Formula  Case  Functional  Remark  Result
I2 adsorbed on Si-terminated NbSi2(10-12)  -  optB88-vdW//rev-vdW-DF2  the same calculation in rev-vdW-DF2 missed its lab check; some starts fell apart, so it may be short-lived  E_ads (negative if bound) -0.76 eV; E_f (vs. HI(g), H₂(g)) -0.81 eV
amorphous In-Zn-O with In:Zn = 5:1  H atom (neighbours In at 1.98 Å (which has 5 O), In at 2.02 Å (5 O); nearest O at 2.46 and 2.52 Å) at interstitial H (charge -1; as H on metal; nearest metals In at 2.0 Å, In at 2.0 Å, In at 2.7 Å, In at 3.1 Å and In at 3.2 Å)  LAK on r²SCAN geometries  such values missed their lab check, which had only other elements; a learned potential made the glass; usually not the lowest form at this charge; includes a lasting rearrangement of the glass  ²H quadrupole coupling constant C_Q 0.044 MHz; asymmetry parameter of the nuclear quadrupole interaction 0.09